First-principles data

Crystal  System  Functional  Remark  Minimum energy thermochemically required for the reaction at 0 K [eV]
gas-phase dissociative ionization e⁻ + InMe2(iBu) → InMe(iBu) + CH3⁺ + 2 e⁻  -  B2GP-PLYP-D3(BJ)//ωB97X-D3(BJ)  not checked against measurements  12.41
fragmentation of an isolated Mn2(CO)10 molecule into Mn(CO)5⁻ and Mn(CO)5 upon electron attachment  -  r2SCAN-D4//ωB97X-D3(BJ)  not checked against measurements  -1.11
the gas-phase dissociative ionization e⁻ + GaClBr2 → GaClBr + Br⁺ + 2 e⁻  -  B2GP-PLYP-D3(BJ)//ωB97X-D3(BJ)  not checked against measurements  15.19
gas-phase dissociative ionization e⁻ + AlH(NEtMe) → AlH + NEtMe⁺ (rearranged) + 2 e⁻  -  B2GP-PLYP-D3(BJ)//ωB97X-D3(BJ)  not checked against measurements  7.68
dissociative (e,2e) ionization of gas-phase InH2(PH3) to PH3⁺ and neutral InH2  -  B2GP-PLYP-D3(BJ)//ωB97X-D3(BJ)  not checked against measurements  10.06
electron-impact polar dissociation of WH gas to H⁻ + W⁺  -  CCSD(T)//ωB97X-D3(BJ)  not checked against measurements; includes a large, rough spin-orbit shift  9.72
dissociative electron ionisation of an isolated SbFCl2 molecule into SbFCl⁺, atomic chlorine and 2 outgoing electrons  -  B2GP-PLYP-D3(BJ)//ωB97X-D3(BJ)  not checked against measurements  11.87
gas-phase dissociative ionization e⁻ + Ru(C2Me2)(CO)4 → Ru(C2Me2)(CO)3⁺ + CO + 2 e⁻  C2Me2: 2-butyne  B2GP-PLYP-D3(BJ)//ωB97X-D3(BJ)  not checked against measurements  8.58